DFT results

LDA gives a neutral Sn vacancy (next to 1 Ge and 3 Sn) in ordered Sn₀.₅Ge₀.₂₅Si₀.₂₅ (P6₃mc) (32-atom simulation cell, with respect to the elemental phases) (remark: doubtful: it includes the strain energy of another functional's geometry) a formation energy of 0.93 eV.
HSE06 gives a neutral O vacancy (next to 1 Ca and 5 Mg) in CaMg₆VO₈ (P4/mmm) (32-atom host supercell) a calculated gap between filled and empty levels of 2.550 eV, a net spin moment of the cell of 6 μB and a largest spin moment on one atom of 2.397 μB.
r2SCAN+SOC predicts that P on the As site in Sc₃AsS₂ (C2/m) (1 of 5 replaced) has a density of states within about 0.4 eV of the Fermi level of 0.441 states/eV per atom.
r²SCAN gives the (010) facet of InAuAs₂ (C2/m) (t_film = 7.4 Å) a mean distance to the nearest neighbour of 2.567 Å, a distance between the film's outermost nuclei of 5.940 Å and a shortest distance between two atoms of 2.456 Å.
LDA predicts that the (100) facet of SrMnSb₂ (P4/nmm) (t_film = 8.7 Å) (remark: not the ground state) has a net magnetic moment of 0.55 μB per atom.
revTPSS predicts that a neutral H interstitial in Zr2Sn3Se10 (C2/m) (30-atom cell) has a calculated widest gap near the Fermi level of 0.404 eV and a calculated gap between filled and empty levels of 0.000 eV.
PBEsol+DMFT predicts that neutral antisite Pt on the Ni sublattice (site 4 of 4) in Mn₂PtNi₉ (Cmmm) (24-atom host supercell) has a largest lasting moment of a d shell in the paramagnet of 3.543 μB and a largest instantaneous moment of a d shell of 3.701 μB.
r²SCAN predicts that a neutral Sn vacancy in Y₄SnPTe₂ (P2/m) (32-atom host supercell) has a density of states within about 0.4 eV of the Fermi level of 0.379 states/eV per atom.
LDA predicts that V substituting for Zr (next to 6 S) in Zr3S4Se2 (P-3m1) (16.7% V) has a net spin moment of the cell of 1.019 μB and a largest spin moment on one atom of 1.289 μB.
PBEsol predicts that Ca on the Mg site (site 2 of 2) in MgS (Pmmn) (1 of 24 replaced) has a substitution energy of -0.85 eV.
r²SCAN gives the (110) facet of CuSnSb (F4̄3m) (t_film = 9.1 Å) a work function of 4.55 eV.
r2SCAN+rVV10 gives SnGeSeS (Pc) a mean electron effective mass of 0.33 electron masses.